Formula & Space group & System & Method & Remark & Result & measured \\
\hline
2H-MoTe2 (P63/mmc) with Ta on 3.12% of the Mo sites (4.1×10²⁰ cm⁻³) & - & bulk layered crystal, periodic array of neutral dopants, at the undoped r2SCAN+rVV10 lattice, no spin-orbit coupling & r²SCAN on r²SCAN+rVV10 geometries & not checked against measurements & band velocity relative to the undoped band's (corrected for the array's band folding, at the Fermi surface) 0.98; spectral weight kept by the unfolded band (at the Fermi surface) 73 %; share of the band on Ta (at the Fermi surface) 4.8 %; share of the band on the replaced atom before doping (at the Fermi surface) 2.4 % & - \\
α-cristobalite SiO2(101) with 4.9 single silanols per nm² & - & O atom (in C3H9O3Si; bonded to 2 O) of the adsorbed product of the step O-SiMe3* + O3 → O-SiMe2(OOOMe)* (earlier: SiMe3(NMe2) binds at O-H and loses NMe2 as HNMe2), coverage 0.61 per nm² & PBEsol ΔSCF on r²SCAN+rVV10 geometries & not checked against measurements; the product may have lower forms; less sure, as electrons probably drifted into a level that the hole pulls down & core-level O 1s binding-energy shift (relative to O bonded to 2 O in gaseous O3) -6.27 eV & - \\
clean (100)-oriented TiN surface & - & reaction SiH2I2 → SiH2I* + I* at a full inhibitor layer of aniline (bound by aniline → C6H6N* + ½ H2; 4.5 per nm²), less one molecule per cell,, slab cell with a surface area of 1.78 nm² & r²SCAN+rVV10 & not checked against measurements & reaction energy (from the separated reactants to the adsorbed products) -0.72 eV & - \\
α-gallium nitride & - & F$_{\mathrm{N}}$–Vac$_{\mathrm{Ga}}$ center, charge 0, spin 1/2, about C1 symmetry, nucleus: Ga with 4 N at 1.93 to 1.95 Å, 1.93 Å from the atom with the most spin & PBEsol on HSE06 geometries & the isotropic part lacks core polarization & isotropic ⁶⁹Ga hyperfine coupling a -74.0 MHz; axial ⁶⁹Ga hyperfine coupling b (A∥ = a + 2b) 3.36 MHz & - \\
amorphous InGaZnO_x (In/Ga/Zn molar ratio 5/1/3) & - & O atom (bonded to 2 In and 1 Zn; to 1 In and 2 Zn without the defect; 2.67 Å from the defect) at interstitial H (charge -1; as H on metal; nearest metals Zn at 1.7 Å, In at 1.9 Å, In at 2.9 Å, Zn at 3.1 Å and In at 3.5 Å) & r2SCAN & such values missed their lab check; a learned potential made the glass; usually not the lowest form at this charge; includes a lasting rearrangement of the glass & quadrupole coupling C_Q of ¹⁷O 4.57 MHz; field-gradient asymmetry η 0.23 & - \\
gas-phase dissociation Rh(Me-amd)(C2H4)⁻ → Rh(Me-amd)⁻ + C2H4 & - & Me-amd: N,N'-dimethylacetamidinato & ωB97M-V//ωB97X-D3(BJ) & not checked against measurements; a ground state's spin is unsure & dissociation energy at 0 K 2.36 eV & - \\
pentatitanium trisilicide (Ti$_5$Si$_3$) & P6$_3$/mcm & (10$\bar{1}$1) surface, outer planes as cut: Si/Ti/TiSi/Ti at depths of 0.0/0.1/0.4/0.8 Å & rev-vdW-DF2 & not checked against measurements & work function 3.97 eV & Ti5Si3 (P63/mcm): work function 3.71 eV \\
dissociative ionization of gaseous MoOCl(OH) to MoOCl⁺ + OH + 2e⁻ by electron impact & - & - & ωB97M-V//ωB97X-D3(BJ) & not checked against measurements & thermochemical threshold energy at 0 K 12.83 eV & - \\
dissociative electron ionisation of an isolated SiFClBr molecule into SiFBr⁺, atomic chlorine and 2 outgoing electrons & - & - & ωB97M-V//ωB97X-D3(BJ) & not checked against measurements & thermochemical threshold energy at 0 K 12.52 eV & - \\
gaseous Co(O2CH) & - & name: (formato)cobalt & ωB97M-V//ωB97X-D3(BJ) & - & Co 4s share of the extra electron's orbital in the rearranged anion 75 %; O 2p share of the extra electron's orbital in the rearranged anion 6 %; share of the extra electron's orbital in the rearranged anion that lies outside the free atoms' occupied shells 14 %; root-mean-square radius of the extra electron's orbital in the rearranged anion 2.0 Å & - \\
reaction RhCp(CO)2* + O* → Rh(cyclo[CCHCHCHCH])(CO)2* + OH* on Rh(111) precovered with 5.1 O per nm² & - & lateral cell area: 1.57 nm² & rev-vdW-DF2 & this method missed its lab check on clean surfaces' barriers; the clean surface's cell may differ in width; it binds differently on the clean surface & energy of the transition state less that on the clean surface, both relative to the gas 1.60 eV & - \\
aluminum (Al) & Fm$\bar{3}$m & under (111)[11$\bar{2}$] shear, all other stress components relaxed & r2SCAN & - & true shear stress (at 1.4% shear strain) 0.56 GPa; true shear stress (at 3.5% shear strain) 1.37 GPa; true shear stress (at 7% shear strain) 2.60 GPa; true shear stress (at 10.5% shear strain) 3.37 GPa; true shear stress (at 14% shear strain) 3.84 GPa & - \\
the gas-phase reaction Cd(OiPr)2 → Cd(OH)(OiPr) + propene & - & - & r²SCAN-D4//PBE0-D3(BJ) & not checked against measurements & reaction enthalpy at 298 K 67.8 kJ/mol & - \\
gaseous ZrOI2 & - & name: diiodooxozirconium & ωB97X-D3(BJ) & - & Hirshfeld charge on the Zr atom 0.76 e; Hirshfeld charge on the O atom -0.43 e; Hirshfeld charge on each I atom -0.16 e & - \\
wurtzite-type GaN with gadolinium substituted on 41.7% of the cation sites & - & fully relaxed Ga$_{28}$Gd$_{20}$N$_{48}$ supercell, one special quasi-random structure & r2SCAN & not checked against measurements & longitudinal sound speed along c at open circuit 5.53 km/s & - \\
gaseous SiH3F & - & name: fluorosilane & r²SCAN-D4//ωB97X-D3(BJ) & not checked against measurements & adiabatic ionization energy (the cation is in loosely held pieces) 10.95 eV & - \\
initially bare ($\bar{1}$11) surface of monoclinic HfO$_2$ with sulfur replacing 3.1 oxygen atoms per square nanometer & - & A = 1.31 nm² per surface cell & r²SCAN+rVV10 & - & number of broken back bonds in the cell 0.0 & - \\
cadmium sulfide (CdS) & P6$_3$mc & prismatic-plane stacking fault on (11$\bar{2}$0), R = 1/2[1$\bar{1}$01] & r2SCAN & not checked against measurements & fault energy 260 mJ/m² & - \\
pair of neutral Ta and Au atoms in vacuum & - & lowest-lying state found, classical elastic scattering, repulsive part of the interaction, Au initially at rest, vs. Ta lab kinetic energy & scalar-relativistic r²SCAN & not checked against measurements & nuclear stopping cross section (at 192 eV) 518 eV Å²; nuclear stopping cross section (at 576 eV) 1050 eV Å²; nuclear stopping cross section (at 1919 eV) 2110 eV Å²; nuclear stopping cross section (at 5756 eV) 3730 eV Å² & - \\
the Si vacancy on Si/Zr-terminated C49 ZrSi2(001) & - & ideal cut & RPBE & the same calculation in r2SCAN missed its lab check on pure metals' adatoms; this ideal face wouldn't be stable in equilibrium & migration barrier (along [100]) 0.88 eV; activation energy of diffusion, formation plus migration (along [100], stoichiometric crystal at 300 °C) 1.72 eV; migration barrier counted from the lowest metastable state on its path (along [100]) 0.57 eV & - \\
gas-phase ion-pair formation e⁻ + Al(EtCp)Me → AlMe⁺ + EtCp⁻ + e⁻ & - & - & ωB97M-V//ωB97X-D3(BJ) & not checked against measurements & thermochemical threshold energy at 0 K 7.93 eV & - \\
D019 WIr$_3$ & P6$_3$/mmc & structure optimized with r2SCAN & r2SCAN & - & ballistic conductance per area (across the (0001) plane) 0.736 ×10¹⁵ S/m²; ballistic conductance per area (across the (10-10) plane) 0.647 ×10¹⁵ S/m²; ballistic conductance per area (across the (11-20) plane) 0.641 ×10¹⁵ S/m²; ballistic conductance per area (across the (10-11) plane) 0.775 ×10¹⁵ S/m² & - \\
amorphous InGaZnO4 of low density (5.24 g/cm³) & - & O atom (bonded to 1 In, 1 Ga and 1 Zn; 3.79 Å from the defect) at an O vacancy holding one H (charge -1; as H on metal; the missing O was bonded to 1 In, 1 Ga and 1 Zn; nearest metals Ga at 1.8 Å, Zn at 2.1 Å, In at 2.3 Å, Zn at 2.9 Å and Zn at 3.2 Å) & r2SCAN & not checked against measurements; a learned potential made the glass; it may ionize in a larger cell; metals trap two of the electrons, and in HSE06 such forms are almost never as stable as charge +1; without the cell's charged background, about 0.2 eV higher per unit of positive charge; with the core hole its sign may differ & initial-state O 1s binding-energy shift (relative to its element's mean in the defect-free film) -0.78 eV; initial-state O 1s binding-energy shift (relative to the same atom without the defect) -0.08 eV & - \\
loss of neutral NC$_4$H$_8$ on electron ionization of gas-phase Si(NC$_4$H$_8$) to leave Si⁺ and 2 free electrons & - & ligand: pyrrolidino & ωB97M-V//ωB97X-D3(BJ) & not checked against measurements & thermochemical threshold energy at 0 K 11.78 eV & - \\
1H-WS$_2$ monolayer, free-standing, with two side-by-side S vacancies in the upper S plane and one Hf atom & - & activated state for permeation through the membrane & r²SCAN+rVV10 & - & height above the sheet's mid-plane 0.42 Å; Bader charge of Hf 1.35 e; Hirshfeld moment of Hf 0.00 μB; net spin moment 0 μB; shortest Hf-S distance 2.46 Å; shortest Hf-W distance 2.52 Å & - \\
Si(111):H (1 H per top Si) & - & etch step (*Si)3Si• + CH3Cl(g) → (*Si)3SiCl + CH3(g) (the dangling bond taking Cl from CH3Cl), 1.15 nm² slab model & transition-state theory on HSE06-D3(BJ)//r²SCAN+rVV10 with a CCSD(T) cluster correction & this method missed its lab check on barriers; semilocal DFT tends to lower or remove radicals' barriers & log10 of the rate of crossing the barrier in s⁻¹ (from the gas at 1 Torr, per free site, 25 °C) -2.3; log10 of the rate of crossing the barrier in s⁻¹ (from the gas at 1 Torr, per free site, 250 °C) 0.3; log10 of the rate of crossing the barrier in s⁻¹ (from the gas at 1 Torr, per free site, 600 °C) 1.9; log10 of the rate constant of crossing the barrier in s⁻¹ (from the adsorbed state, 25 °C) 3.8; log10 of the rate constant of crossing the barrier in s⁻¹ (from the adsorbed state, 250 °C) 7.5 & - \\
rock-salt Al$_{0.75}$Sc$_{0.25}$N co-doped with 2.08 at.% Ca and 2.08 at.% Hf (cation basis) & - & fully relaxed Al$_{34}$Sc$_{12}$HfCaN$_{48}$ supercell, one special quasi-random structure & HSE06 on r²SCAN+rVV10 geometries & the same calculation in r2SCAN+rVV10 missed its lab check & energy relative to the wurtzite phase 167.9 meV per formula unit & - \\
aqueous equilibrium [Ce(H2O)9]⁴⁺ + C3H2O4²⁻ ⇌ [Ce(C3H3O4)(OH)(H2O)6]²⁺ + 2 H2O & - & ligand, in any protonation state: malonate & PBE0-D3(BJ)/SMD//B3LYP-D4 with 12 explicit outer waters & the same calculation in ωB97M-V/SMD missed its lab check; the method's mean absolute error on like measurements is 2.2 log units & log10 of the binding constant at 25 °C 13.4 & - \\
B/P co-doped amorphous silica (3 B and 2 P per 14 Si, Si$_{28}$B$_6$P$_4$O$_{75}$ supercell) & - & reaction P=O + HF → P(F)-OH of one molecule with one P=O bond, at one 1.45 Å bond picked as typical, with the attacked P bonded to O at 1.45, O at 1.57, O at 1.57 and O at 1.58 Å, and the double bond's O to P at 1.45 Å, the 2nd of 2 such, in the product & r²SCAN+rVV10 & the glass is a bond-switching model & Bader charge of the attacked P 3.81 e; Bader charge of the double bond's O -1.38 e; Bader charge of the molecule's F -0.82 e; Bader charge of the transferred H 0.66 e & - \\
Ta_2 on hydroxylated α-Al$_2$O$_3$(0001) (15.3 bridging OH nm⁻²) & - & non-reacted adsorption configuration & HSE06+D3(BJ)//r²SCAN+rVV10 & the same calculation in r2SCAN+rVV10 missed its lab check; rests on an intact structure that is metastable against reacting with the surface & energy of the heaped or upright form less the flat-lying form 0.11 eV & - \\
InEt3 adsorbed on hydroxylated β-Ga2O3(010), with 5.8 terminal OH and 5.8 bridging OH per nm² & - & non-dissociative adsorption, θ = 0.73 nm⁻² & r²SCAN+rVV10 & - & deformation energy of the surface 0.16 eV; deformation energy of the adsorbate 0.11 eV; interaction energy of the deformed adsorbate and surface -1.60 eV; nonlocal dispersion term of the adsorption energy -0.59 eV & - \\
the gas-phase dissociative ionization e⁻ + InH3(NCMe) → InH2(NCMe) + H⁺ + 2 e⁻ & - & NCMe: acetonitrile & ωB97M-V//ωB97X-D3(BJ) & not checked against measurements & thermochemical threshold energy at 0 K 16.62 eV & - \\